First-principles data

At the DFT (r2SCAN) level, an O atom (bonded to 2 Ga and 1 Zn; 2.91 Å from the defect) (the lower in shift of 2 such) at an O vacancy holding one H (charge -1; as H on metal; the missing O was bonded to 1 Ga and 2 Zn; nearest metals Ga at 1.6 Å, Zn at 2.4 Å, Zn at 2.8 Å, Zn at 3.3 Å and Ga at 3.3 Å) in amorphous InGaZnO4 of low density (5.53 g/cm³) (remark: not checked against measurements; a learned potential made the glass; metals trap two of the electrons, and in HSE06 such forms are almost never as stable as charge +1; without the cell's charged background, about 0.2 eV higher per unit of positive charge; with the core hole its sign may differ) shows a ΔEB(O 1s, initial state) with respect to the pristine-film O average of 0.32 eV and an initial-state O 1s core-level binding energy shift relative to the same atom in the defect-free structure of -0.05 eV. At the DFT (r2SCAN) level, a Ni interstitial defect (Ni_i) in hexagonal lanthanum(III) oxide (remark: a lower state may be missing) shows an unpaired-spin count for q = +4 of 0.0, an unpaired-spin count for q = +3 of 1, an unpaired-spin count for q = +2 of 2, an unpaired-spin count for q = +1 of 1, an unpaired-spin count for q = 0 of 0.0 and an unpaired-spin count for q = -2 of 0.0. At the HSE06 ΔSCF on r²SCAN geometries level, an In atom (with a share of the trapped electrons; neighbours O at 2.21, 2.22, 2.25 and 2.36 Å; nearest metal Zn at 2.72 Å; 1.84 Å from the defect) at an O vacancy holding one H (charge -1; as H on metal; the missing O was bonded to 3 In and 1 Zn; nearest metals Zn at 1.8 Å, In at 1.8 Å, In at 2.2 Å, Zn at 2.9 Å and In at 3.2 Å) in amorphous indium zinc oxide with an atomic In:Zn ratio of 2:1 (remark: not checked against measurements; a learned potential made the glass; it may ionize in a larger cell; metals trap two of the electrons, and in HSE06 such forms are almost never as stable as charge +1; without the cell's charged background, about 0.2 eV higher per unit of positive charge) shows an In 3d chemical shift in binding energy, referenced to the average of all In sites in the defect-free film of -0.26 eV. According to CCSD(T)-corrected RPA+rSE//r²SCAN+rVV10, SiMe3(NMe2) adsorbed on α-quartz SiO2(0001) with 9.7 geminal silanols per nm² (coverage 0.70 per nm², intact) (remark: not checked against measurements) has an Ead (negative values indicate attraction to the surface) of -0.66 eV. According to RPBE, the interfacial C interstitial in the coincidence cell of tetragonal WSi2(110) on Ta-terminated WC-type TaN(0001) (area per solute 0.71 nm², supercell with 4:9 surface cells, rotation angle 0.2°, in-plane strains in TaN of 3.1% and 2.3%) (remark: the same calculation in r2SCAN missed its lab check; an idealized interface, with no sites tried inside the TaN; the conductor would break within itself first) has a Rice-Wang ΔW_sep per solute, solute retained on the cleaved TaN surface (< 0 embrittling) of -1.01 eV. According to DFT (r2SCAN), a Ga atom (neighbours O at 1.84, 1.85, 1.87 and 1.87 Å; nearest metal Zn at 2.80 Å; 5.1 Å from the defect) at an O vacancy (charge +1; the missing O was bonded to 3 Ga; nearest metals Ga at 2.0 Å, Ga at 2.4 Å, Ga at 2.5 Å, Ga at 3.1 Å and Zn at 3.5 Å) in amorphous gallium zinc oxide with an atomic Ga:Zn ratio of 5:1 (remark: not checked against measurements; a learned potential made the glass; this method's Ga and In couplings were 30 to 70% too small in two measured radicals; the isotropic part lacks core polarization; this form is never the stable one in HSE06) has an a_iso for ⁶⁹Ga of 111 MHz, a ⁶⁹Ga hyperfine tensor principal component with the smallest absolute value of 107 MHz, a ⁶⁹Ga hyperfine tensor eigenvalue of second-largest magnitude of 108 MHz and a largest-magnitude principal value of the ⁶⁹Ga hyperfine tensor of 117 MHz. According to PBEsol ΔSCF on r²SCAN+rVV10 geometries, a surface Ir atom (bonded to 9 Ir, and to N of the adsorbate; 1.0 Å below the adsorbate-free surface's top heavy atom; one of 2 alike) beside intact adsorbed Hf(NMe2)4 on Ir(111), with a quarter layer of O in fcc hollows (2×2) (coverage 0.98 per nm²) (remark: its lab check passed, but had no case like this) has an Ir 4f7/2 BE (vs. EF, one-point calibration to experiment) of 60.47 eV and a ΔBE(Ir 4f7/2) vs. the substrate peak of -0.33 eV. At the ωB97M-V//ωB97X-D3(BJ) level, the gas-phase dissociation ReO(NMe2)⁺ → ReO⁺ + NMe2 (remark: not checked against measurements; a ground state's spin is unsure) shows an energy of dissociation at 0 K of 5.02 eV. At the DFT (r2SCAN) level, wurtzite AlN co-doped with Mg (4.17% of cation sites) and Ge (4.17% of cation sites) (cell and ions relaxed to zero stress, single Al44Mg2Ge2N48 SQS cell) (remark: the same calculation in r2SCAN+rVV10 missed its lab check) shows a thickness-mode electromechanical coupling coefficient kt² of 6.3 %. According to RPBE//rev-vdW-DF2, the reaction 3 Rh(acac)(CO)2(g) + 4/3 Si3H8(g) → Rh3Si4(s) + 3 CH3CCH(g) + 3 CH2CO(g) + 6 CO(g) + 23/6 H2(g) + 3 H2O(g) (acac: acetylacetonate) (remark: this method missed its lab check, putting depositions too far uphill) has a reaction energy without zero-point or thermal corrections of 6.77 eV, a ΔG_rxn (200 °C, each gas at 1 bar) of -3.95 eV, a ΔG_rxn (300 °C, each gas at 1 bar) of -5.97 eV and a ΔG_rxn (400 °C, each gas at 1 bar) of -7.99 eV. According to r²SCAN-D4/SMD//B3LYP-D4, Si–C bond cleavage in the SiC or SiCO cluster model SiF3-CH2SiH3 by HF2⁻ in aqueous solution (microsolvated by 3 extra waters, 1 mol/L etchant, associative route) (remark: this method missed its lab check) has a G(reactant complex) − G(separated reactants) at 25 °C of 23.1 kJ mol⁻¹, a free energy of the Si–F bond-forming transition state TS1 relative to the isolated reactants at 25 °C of 28.5 kJ mol⁻¹, a Gibbs free energy of the first intermediate (adduct) relative to the separated reactants at 25 °C of -3.0 kJ mol⁻¹, a ΔG‡ of TS2 (Si–F bond making with H transfer, 25 °C) measured from the separated reactants of 20.2 kJ mol⁻¹, a ΔG of the second intermediate vs. separated reactants (adduct, 25 °C) of 13.1 kJ mol⁻¹ and a Gibbs energy of the third transition state relative to the separated reactants (Si-C breaks and 3 H transfers, 25 °C) of 88.6 kJ/mol. At the ωB97X-D3(BJ) level, gaseous CH3OO (name: methylperoxyl radical) shows a vibrational zero-point energy of 1.184 eV, a min. harmonic vib. freq. of 147 cm-1 and a highest vibrational frequency in the harmonic approximation of 3188 cm-1. According to RPBE//r²SCAN+rVV10, the reaction O(surface) + Br2(g) → 2 Br(surface) + 1/2 O2(g) on initially bare MgO(100), after replacing 0.7 O per nm² by 2 Br each (1.41 nm² cell) (remark: not checked against measurements) has an integral reaction energy at this coverage, averaged from zero coverage of 0.95 eV. According to DFT (r2SCAN), substitutional P on Si sites at the (114)[1-10] symmetric tilt grain boundary of C11b-WSi2 (one impurity atom per 0.82 nm²) (remark: not checked against measurements) has a Rice-Wang strengthening energy per solute atom (positive = strengthening, negative = embrittling), solute left at its as-cleaved site of -0.66 eV, a ΔW_sep (solute at its as-cleaved surface site) of -0.13 J/m² and a segregation energy at the free surface without solute redistribution after cleavage, zero at a substitutional site in bulk WSi2 (negative = segregates) of -1.31 eV. According to HISS, intact In–O bond near the amorphous Al2O3/amorphous InGaZn4O7 interface (2.0 Å into the amorphous InGaZn4O7 from interface 2, total charge 0, reaction: In-O + H2O → In-OH + H-O) (remark: one path at one site in one model; not checked against measurements) has a reaction energy ΔEr (EFS − EIS) of -0.15 eV. At the PBEsol on r²SCAN+rVV10 geometries level, Ruddlesden-Popper Sr3Ti2O7 with 4 Ca for Sr in 2 formula units (lowest arrangement found, stress-free, space group Cmc21, the ideal Ruddlesden-Popper cell's axes a ≤ b) (remark: this method missed its lab check) shows an a-axis high-frequency permittivity ε∞ of 5.53, a b-axis optical permittivity of 5.53 and a clamped-ion dielectric constant in the c direction of 5.30. At the a collision-limit estimate on r²SCAN-D4//PBE0-D3(BJ) level, the gas-phase reaction Ta(NtBu)(OH)3 → Ta(NtBu)(OH)2 + OH (remark: not checked against measurements) shows an upper limit of log10 k∞ (k∞ in s⁻¹) at 200 °C of -37.1, an upper limit of log10 k∞ (k∞ in s⁻¹) at 300 °C of -27.2 and an upper limit of log10 k∞ (k∞ in s⁻¹) at 400 °C of -20.3. At the DFT-LDA level, tetragonal (P42/nmc) ZrO2 with Ba on 3.12% of the cation sites and Nb on 6.25% of the cation sites (stress-free, one quasi-random Zr29Nb2BaO64 cell) (remark: not checked against measurements) shows a minimum pseudocubic lattice parameter of 5.060 angstrom, an intermediate pseudo-cubic cell parameter of 5.060 angstrom and a long-axis lattice parameter of the pseudocubic cell of 5.131 angstrom. According to DD-PBE0 + transition-state theory with r²SCAN prefactors, an interstitial H2 molecule in amorphous In-Ga-Zn oxide (In:Ga:Zn = 3:1:1) (sites beside voids, averaged) (remark: a learned potential made the glass; not checked against measurements) has a log10 k for the minimum-barrier hop of H2 to a new site (k in s⁻¹), q = 0, at 100 °C of -2.7, a log10 k for the minimum-barrier hop of H2 to a new site (k in s⁻¹), q = 0, at 250 °C of 1.5 and a log10 k for the minimum-barrier hop of H2 to a new site (k in s⁻¹), q = 0, at 400 °C of 3.9. At the DFT (r2SCAN) level, polar orthorhombic HfO2 (space group 29) with cation-site La at 18.8% and compensating O vacancies on 4.69% of the O sublattice (fully relaxed, one Hf26La6O61 special quasirandom structure (SQS), single-domain, x_1 along the long axis and x_3 along P, with P referenced to fluorite) (remark: not checked against measurements; the polar phase is strongly distorted) shows an elastic constant C11 of 300 GPa, an elastic constant C22 of 336 GPa, an elastic constant C33 of 335 GPa, an elastic constant C23 of 124 GPa, an elastic constant C13 of 104 GPa and an elastic constant C12 of 113 GPa. At the DFT (r2SCAN) level, an O atom (bonded to 1 In, 1 Ga and 1 Zn; 3.61 Å from the defect) at interstitial H (charge +1; as a hydroxyl; nearest metals In at 2.5 Å, In at 2.7 Å, Ga at 3.0 Å, In at 3.2 Å and In at 3.3 Å) in a-InGaZnO (In:Ga:Zn = 1:4:1) (remark: not checked against measurements; a learned potential made the glass; without the cell's charged background, about 0.2 eV higher per unit of positive charge; with the core hole its sign may differ) shows a ΔEB(O 1s, initial state) with respect to the pristine-film O average of 0.23 eV and an initial-state O 1s core-level binding energy shift relative to the same atom in the defect-free structure of 0.51 eV. According to PBE0-D3(BJ)/SMD//B3LYP-D4, the aqueous cleavage of the Si-Si bond of SiH2(OH)-SiH2BH3⁻ (a cluster model of boron-doped silicon) by HF2⁻ (microsolvated by 3 extra waters, 1 mol/L etchant, associative route) (remark: this method missed its lab check; continuum solvation is poor at so high a charge) has a G(reactant complex) − G(separated reactants) at 25 °C of 19.2 kJ mol⁻¹, a relative Gibbs energy of the intermediate adduct (25 °C, separated reactants taken as zero) of 57.0 kJ mol⁻¹, a free energy of the second transition state (Si–Si bond breaking, 2 hydrogen transfers) with respect to the isolated reactants at 25 °C of 129.3 kJ mol⁻¹ and a relative Gibbs energy of the post-reaction complex (25 °C, separated reactants as zero) of -76.2 kJ mol⁻¹. According to DFT (r2SCAN), a Zn atom (bonded to 4 O and 1 H; to 4 O without the defect; 1.79 Å from the defect) at an O vacancy holding one H (charge -1; as H on metal; the missing O was bonded to 1 In and 3 Zn; nearest metals Ga at 1.5 Å, In at 1.8 Å, Zn at 2.5 Å, Zn at 2.6 Å and Zn at 3.3 Å) in a-InGaZnO (In:Ga:Zn = 1:1:4) (remark: such values missed their lab check; a learned potential made the glass; metals trap two of the electrons, and in HSE06 such forms are almost never as stable as charge +1) has a C_Q (e²qQ/h) of ⁶⁷Zn of 13.4 MHz and an EFG asymmetry parameter η of 0.84. According to r²SCAN ΔSCF on r²SCAN+rVV10 geometries, an N atom (in Cl2H3HfN2; bonded to H, N and Hf) of the adsorbed product of the step N-HfCl3* + N2H4 → N-HfCl2(NHNH2)* + HCl (earlier: HfCl4 binds at N-H and loses Cl as HCl) on β-Si3N4(0001) (6.0 NH2/nm², 6.0 NH/nm²) (0.67 nm⁻² coverage) (remark: its lab check passed, but had no case like this; the product may have lower forms) has a N 1s BE (vs. E_vac of the adsorbate-free surface, one-point calibration to experiment) of 402.20 eV, a ΔBE(N 1s) vs. the substrate peak of 1.78 eV, a N 1s initial-state shift vs. the substrate line of 1.18 eV and a ΔBE_final(N 1s) vs. substrate peak of 0.60 eV. At the optB88-vdW on rev-vdW-DF2 geometries level, an ordered monolayer of the phosphonic acid C18H39O3P (R-PO(OH)2 → RPO3H* + H*, R = octadecyl, H* on a surface anion) on bare monoclinic HfO2(-111) (remark: this kind of calculation missed its lab check; at one density or more, a proton has passed between the heads, so the equation gives their average form; at one density or more, protons moved, so the layer isn't quite the equation's product) shows a grafting density σ with the lower energy per molecule (tested at 2.29 and 4.58) of 2.29 molecules/nm². According to transition-state theory on r²SCAN+rVV10, a single Cu adatom on Mo(110) with Al in a quarter of its top layer (remark: not checked against measurements; the added element's arrangement is assumed) has a Γ_hop per path in the easiest direction at 25 °C of 210000 s⁻¹, a Γ_hop per path in the easiest direction at 100 °C of 4.7e+06 s⁻¹, a Γ_hop per path in the easiest direction at 250 °C of 1.6e+08 s⁻¹ and a Γ_hop per path in the easiest direction at 400 °C of 1.2e+09 s⁻¹. At the r²SCAN+rVV10 level, an adatom of Sb on free-standing monolayer 1T-SnS2 (remark: depends on the cell's size; a carrier spreads over the cell; not checked against measurements) shows a formation energy for q = 0 with μ_Sb = E(bulk Sb) of 1.81 eV. According to PBE0-D3(BJ)/SMD//B3LYP-D4, the aqueous cleavage of the Si-O bond of Si(NHSiH3)2(OH)-OSiH3 (a cluster model of silicon oxynitride) by F⁻ (3 further explicit waters, etchant at 1 mol/L, associative path) (remark: this method missed its lab check) has a G(reactant complex) − G(separated reactants) at 25 °C of 21.2 kJ mol⁻¹, a free energy of the Si–F bond-forming transition state TS1 relative to the isolated reactants at 25 °C of 47.3 kJ mol⁻¹, a relative Gibbs energy of the intermediate adduct (25 °C, separated reactants taken as zero) of 26.0 kJ mol⁻¹, a free energy of the second transition state (Si–O bond breaking) relative to the isolated reactants at 25 °C of 70.9 kJ mol⁻¹ and a relative Gibbs energy of the post-reaction complex (25 °C, separated reactants as zero) of 35.8 kJ mol⁻¹. At the RPBE level, [1-210](30-32) STGB of hcp Re (remark: not checked against measurements) shows a work of separation of the interface of 4.90 J/m². According to r²SCAN+SOC + Boltzmann transport with a constant relaxation time, Pb6Rh3Ba (Cmcm, orthorhombic) (geometry optimized at the r²SCAN level, axis convention c < a < b) (remark: the same calculation in r2SCAN missed its lab check on Hall coefficients for a constant mean free path; the mean Hall coefficient's sign depends on the scattering that is assumed; so anisotropic that a polycrystal's value can lie far from the mean) has an initial slope dρ_H/dB of the ordinary Hall resistivity for B ∥ a at 295 K (negative if electron-like) of 4.33 ×10⁻¹⁰ m³/C, an ordinary RH at 295 K (H ∥ b, low-field limit, negative if electron-like) of 3.00 ×10⁻¹⁰ m³/C, a low-field ordinary RH (295 K, H ∥ c) of 4.15 ×10⁻¹⁰ m³/C and an ordinary RH at 295 K (low-field limit, directional average, negative if electron-like) of 3.83 ×10⁻¹⁰ m³/C. At the ωB97X-D3(BJ) level, gaseous Ti(OH)4⁻ (doublet, anion of: tetrahydroxotitanium) shows a stockholder (Hirshfeld) charge on Ti of 0.40 e, a lowest Hirshfeld group charge among the hydroxyl ligands of -0.36 e, a highest sum of O and H Hirshfeld charges within one hydroxo ligand of -0.34 e, a Hirshfeld spin population on the Ti atom of 0.90, a min. Hirshfeld spin pop. per OH ligand of 0.01 and a highest Hirshfeld spin population of any OH ligand of 0.03. At the a collision-limit estimate on r²SCAN-D4//PBE0-D3(BJ) level, the gas-phase reaction In(hfac)3 → In(hfac)2 + hfac (hfac: hexafluoroacetylacetonato) (remark: not checked against measurements) shows an upper limit of log10 k∞ (k∞ in s⁻¹) at 200 °C of -20.0, an upper limit of log10 k∞ (k∞ in s⁻¹) at 300 °C of -12.6 and an upper limit of log10 k∞ (k∞ in s⁻¹) at 400 °C of -7.5.